First-principles data

1. the aqueous cleavage of the Si-N bond of SiF3-N(SiH3)2 (a cluster model of silicon nitride) by HF2⁻, 1 further explicit water, etchant at 1 mol/L, associative path: ωB97M-V/C-PCM//B3LYP-D4 (remark: this method missed its lab check; with so few waters the separated reactants lie too high, so the etchant seems too reactive) free energy of the pre-reaction complex with respect to the isolated reactants at 25 °C 33.7 kJ mol⁻¹, relative free energy ΔG of the adduct IM1 at 25 °C (separated reactants taken as zero) -25.8 kJ mol⁻¹, ΔG(isolated reactants → TS2) at 25 °C (Si-O formation and 2 H transfers in TS2) 22.0 kJ mol⁻¹, Gibbs energy ΔG of the 2nd intermediate (addition complex) relative to the infinitely separated reactants at 25 °C -31.5 kJ mol⁻¹, relative Gibbs energy of TS3 (Si-N scission, 25 °C, separated reactants = 0) -31.4 kJ mol⁻¹, free energy of the product complex with respect to the isolated reactants at 25 °C -66.9 kJ mol⁻¹
2. aqueous oxidation of the Si-H bond of Si(OSiH3)2(SiH3)-H (a cluster model of silicon's native oxide) by peracetic acid with HF, 3 further explicit waters, etchant at 1 mol/L, its parts already together, multistep oxidation: ωB97M-V/SMD//B3LYP-D4 (remark: this method missed its lab check) free energy of the pre-reaction complex with respect to the isolated reactants at 25 °C 27.6 kJ mol⁻¹, Gibbs free energy difference ΔG at 25 °C of transition state 1 (Si-O formation accompanied by H transfer) with respect to the sum of the isolated reactants 66.4 kJ mol⁻¹, relative Gibbs energy of the intermediate adduct (25 °C, separated reactants taken as zero) 64.9 kJ mol⁻¹, relative free energy of the second TS (reference: separated reactants), H–O bond forming as the Si–H and O–O bonds break, with 2 H transfers, 25 °C 105.0 kJ mol⁻¹, free energy of the product complex with respect to the isolated reactants at 25 °C -437.8 kJ mol⁻¹
3. attack by the O atom of aqueous NH2OH on In2O3 (modeled by the In(OH)2(H2O)-OIn(OH)2(H2O) cluster) with rupture of the In–O bond, 3 further explicit waters, etchant at 1 mol/L, a path on which the metal first binds the new group: PBE0-D3(BJ)/SMD//B3LYP-D4 (remark: this method missed its lab check; includes the metal's uptake of water; the metal may hold too few waters; forms with a further bridge, which can be much lower, were left out) free energy of the pre-reaction complex with respect to the isolated reactants at 25 °C -30.1 kJ mol⁻¹, free energy of the In–N bond-forming transition state TS1 relative to the isolated reactants at 25 °C -10.6 kJ mol⁻¹, relative Gibbs energy of intermediate 1 (bond intact, new group other than H2O on the metal center, 25 °C, separated reactants = 0) -55.9 kJ mol⁻¹, ΔG‡_TS2 vs. infinitely separated reactants, In-O formation with In-N scission, 25 °C -2.9 kJ mol⁻¹, free energy of the product complex with respect to the isolated reactants at 25 °C -20.0 kJ mol⁻¹
4. Si-C bond cleavage of the SiF3-CH2NH2 cluster by molecular HF in aqueous solution (pristine or plasma-exposed low-k film model), 3 further explicit waters, etchant at 1 mol/L, associative path: DLPNO-CCSD(T)/CBS//B3LYP-D4 plus ωB97M-V/SMD solvation (remark: this method missed its lab check) free energy of the pre-reaction complex with respect to the isolated reactants at 25 °C 0.4 kJ mol⁻¹, Gibbs free energy difference ΔG at 25 °C of transition state 1 (Si-O formation accompanied by H transfer) with respect to the sum of the isolated reactants 24.7 kJ mol⁻¹, relative free energy ΔG of the adduct IM1 at 25 °C (separated reactants taken as zero) -44.1 kJ mol⁻¹, ΔG(isolated reactants → TS2) at 25 °C (Si-F formation and 3 H transfers in TS2) 1.9 kJ mol⁻¹, Gibbs energy ΔG of the 2nd intermediate (addition complex) relative to the infinitely separated reactants at 25 °C -52.4 kJ mol⁻¹, ΔG_TS3 (relative to separated reactants, Si-C breaking, H transfer, T = 25 °C) 56.7 kJ mol⁻¹
5. the aqueous cleavage of the Si-O bond of Si(OSiH3)2(OH)-OSiH3 (a cluster model of SiO2) by HF, 3 further explicit waters, etchant at 1 mol/L, associative path: ωB97M-V/SMD//B3LYP-D4 (remark: this method missed its lab check) free energy of the pre-reaction complex with respect to the isolated reactants at 25 °C 22.9 kJ mol⁻¹
6. the aqueous cleavage of the Si-O bond of Si(C(CH3)3)(CH3)2-OSiH3 (a cluster model of a silylated oxide or low-k film) by HF with H3O⁺, 3 further explicit waters, etchant at 1 mol/L, its parts already together, direct path with no adduct: LC-ωPBE-D3(BJ)/SMD//B3LYP-D4 (remark: this method missed its lab check) free energy of the pre-reaction complex with respect to the isolated reactants at 25 °C 20.6 kJ mol⁻¹, G(TS) − G(separated reactants) for Si–F bond making, Si–O bond breaking and 3 H transfers at 25 °C 108.6 kJ mol⁻¹, free energy of the product complex with respect to the isolated reactants at 25 °C 14.9 kJ mol⁻¹
7. Si–Si bond of the Si cluster SiH(SiH3)(OH)–SiH3 oxidized by aqueous H2O2 in the presence of F⁻, 3 further explicit waters, etchant at 1 mol/L, its parts already together, multistep oxidation: r²SCAN-D4/SMD//B3LYP-D4 (remark: this method missed its lab check) free energy of the pre-reaction complex with respect to the isolated reactants at 25 °C 1.6 kJ mol⁻¹, Gibbs free energy difference ΔG at 25 °C of transition state 1 (Si-O formation accompanied by H transfer) with respect to the sum of the isolated reactants 61.4 kJ mol⁻¹, relative Gibbs energy of the intermediate adduct (25 °C, separated reactants taken as zero) 38.9 kJ mol⁻¹, ΔG(TS2) vs. separated reactants (Si–O formation, Si–Si and O–O scission, H transfer, 25 °C) 33.3 kJ mol⁻¹, free energy of the product complex with respect to the isolated reactants at 25 °C -502.2 kJ mol⁻¹
8. cleavage of Si-C in Si(OH)3-C2H5(aq) under acid hydrolysis by H3O⁺, cluster model of an as-deposited or plasma-exposed low-k dielectric film, 3 further explicit waters, etchant at 1 mol/L, dissociative path: ωB97M-V/SMD//B3LYP-D4 (remark: this method missed its lab check; probably too high, as the hydronium must stay beside the bond) free energy of the pre-reaction complex with respect to the isolated reactants at 25 °C 28.8 kJ mol⁻¹, Gibbs energy of the first transition state relative to the separated reactants (Si-C breaks and H transfer, 25 °C) 171.1 kJ/mol, ΔG of INT relative to isolated reactants at 25 °C (bond broken, vacated site empty) 127.8 kJ mol⁻¹, free energy of the product complex with respect to the isolated reactants at 25 °C -58.3 kJ mol⁻¹
9. the aqueous cleavage of the Al-N bond of AlF2(H2O)-NHAl(OH)2(H2O) (a cluster model of AlN) by H3PO4, 3 further explicit waters, etchant at 1 mol/L, a path on which the metal first binds the new group: LC-ωPBE-D3(BJ)/SMD//B3LYP-D4 (remark: this method missed its lab check; includes the metal's uptake of water; the metal may hold too few waters; forms with a further bridge, which can be much lower, were left out) free energy of the pre-reaction complex with respect to the isolated reactants at 25 °C -31.7 kJ mol⁻¹, free energy of the Al–O bond-forming transition state TS1 relative to the isolated reactants at 25 °C -12.0 kJ mol⁻¹, ΔG(separated reactants → intermediate) at 25 °C, with the bond still intact and a new ligand other than water on the metal -49.6 kJ mol⁻¹, free energy of the product complex with respect to the isolated reactants at 25 °C -106.1 kJ mol⁻¹
10. aqueous cleavage of the Si-As bond of SiH2(OH)-AsH2 (a cluster model of arsenic-doped silicon) by water (helped by H3PO4), 3 further explicit waters, etchant at 1 mol/L, direct path with no adduct: PBE0-D3(BJ)/SMD//B3LYP-D4 (remark: this method missed its lab check) free energy of the pre-reaction complex with respect to the isolated reactants at 25 °C 12.9 kJ mol⁻¹, free energy of activation for step 1 (hydrogen transfer) relative to the separate reactants at 25 °C 66.6 kJ mol⁻¹, G_rel (intermediate, scissile bond intact, 25 °C, zero at separated reactants) 64.7 kJ mol⁻¹, Gibbs energy of the second transition state relative to the separated reactants (Si-O forms, Si-As breaks and H transfer, 25 °C) 69.0 kJ/mol, free energy of the product complex with respect to the isolated reactants at 25 °C -38.4 kJ mol⁻¹
11. the aqueous cleavage of the Zr-N bond of ZrF3-NH2 (a cluster model of the oxidised surface of a nitride of Zr) by water, 3 further explicit waters, in pure water, hydrolysis: r²SCAN-D4/SMD//B3LYP-D4 (remark: this method missed its lab check; includes the metal's uptake of water; the metal may hold too few waters) free energy of the pre-reaction complex with respect to the isolated reactants at 25 °C -148.0 kJ mol⁻¹, Gibbs energy of the activated complex for zirconium–nitrogen bond rupture minus that of the isolated reactants at 25 °C -101.6 kJ mol⁻¹, free energy of the product complex with respect to the isolated reactants at 25 °C -150.4 kJ mol⁻¹
12. the aqueous cleavage of the Si-H bond of Si(SiH3)3-H (a cluster model of silicon) by OH⁻, 1 further explicit water, etchant at 1 mol/L, associative path: ωB97M-V/C-PCM//B3LYP-D4 (remark: this method missed its lab check; with so few waters the separated reactants lie too high, so the etchant seems too reactive) free energy of the pre-reaction complex with respect to the isolated reactants at 25 °C 33.2 kJ mol⁻¹, free energy of the Si–O bond-forming transition state TS1 relative to the isolated reactants at 25 °C 16.4 kJ mol⁻¹, relative Gibbs energy of the intermediate adduct (25 °C, separated reactants taken as zero) -13.5 kJ mol⁻¹, Gibbs free energy ΔG at 25 °C of the second transition state, in which the Si–H bond breaks and hydrogen is transferred, referenced to infinitely separated reactants 32.1 kJ mol⁻¹, free energy of the product complex with respect to the isolated reactants at 25 °C -72.7 kJ mol⁻¹
13. In–N bond cleavage in In(NH2)2(NH3)-NHIn(NH2)2(NH3) (a cluster model of InN) by F⁻ in aqueous solution, 3 further explicit waters, etchant at 1 mol/L, a path on which the metal first binds the new group: PBE0-D3(BJ)/SMD//B3LYP-D4 (remark: this method missed its lab check; includes the metal's uptake of water; the metal may hold too few waters; forms with a further bridge, which can be much lower, were left out) free energy of the pre-reaction complex with respect to the isolated reactants at 25 °C -90.0 kJ mol⁻¹, free energy of the In–F bond-forming transition state TS1 relative to the isolated reactants at 25 °C -47.5 kJ mol⁻¹, ΔG(separated reactants → intermediate) at 25 °C, with the bond still intact and a new ligand other than water on the metal -66.0 kJ mol⁻¹, ΔG‡(TS2) with respect to the separated reactants for In–N bond scission at 25 °C -37.1 kJ mol⁻¹, free energy of the product complex with respect to the isolated reactants at 25 °C -58.2 kJ mol⁻¹
14. breaking of the silicon–silicon bond in SiH2F-SiH3 (a molecular model of silicon) by the F⁻ anion with the NH4⁺ cation in water, 3 further explicit waters, etchant at 1 mol/L, its parts already together, associative path: r²SCAN-D4/SMD//B3LYP-D4 (remark: this method missed its lab check) free energy of the pre-reaction complex with respect to the isolated reactants at 25 °C 24.5 kJ mol⁻¹, relative free energy ΔG of the adduct IM1 at 25 °C (separated reactants taken as zero) 1.6 kJ mol⁻¹, Gibbs energy of the second transition state relative to the separated reactants (Si-O forms and Si-Si breaks, 25 °C) 66.5 kJ/mol, free energy of intermediate 2, with the bond cleaved and a new group on the centre, relative to the isolated reactants at 25 °C 51.3 kJ mol⁻¹, free energy of the third transition state (2 hydrogen transfers) relative to the isolated reactants at 25 °C 48.7 kJ mol⁻¹, free energy of the product complex with respect to the isolated reactants at 25 °C -99.2 kJ mol⁻¹
15. aqueous silicon–hydrogen bond oxidation in the SiH(SiH3)(OH)–H cluster model of Si with HO2⁻ as the oxidant, 3 further explicit waters, etchant at 1 mol/L, multistep oxidation: DLPNO-CCSD(T)/CBS//B3LYP-D4 plus ωB97M-V/SMD solvation (remark: this method missed its lab check) free energy of the pre-reaction complex with respect to the isolated reactants at 25 °C -9.1 kJ mol⁻¹, free energy of the Si–O bond-forming transition state TS1 relative to the isolated reactants at 25 °C 20.0 kJ mol⁻¹, relative Gibbs energy of the intermediate adduct (25 °C, separated reactants taken as zero) -2.8 kJ mol⁻¹, free energy of the second transition state (H–O bond forming, Si–H and O–O bonds breaking, hydrogen transfer) with respect to the isolated reactants at 25 °C 39.6 kJ mol⁻¹, free energy of the product complex with respect to the isolated reactants at 25 °C -450.3 kJ mol⁻¹
16. scission by aqueous HF2⁻ of the Ti–N bond in a Ti(OH)3-NH2 cluster modeling the oxidized surface of titanium nitride, 3 further explicit waters, etchant at 1 mol/L, a path on which the metal first binds the new group: r²SCAN-D4/SMD//B3LYP-D4 (remark: this method missed its lab check; includes the metal's uptake of water; the metal may hold too few waters) free energy of the pre-reaction complex with respect to the isolated reactants at 25 °C -16.1 kJ mol⁻¹, Gibbs free energy change ΔG on going from the separated reactants to the second TS (Ti–F bond formation) at 25 °C -30.8 kJ mol⁻¹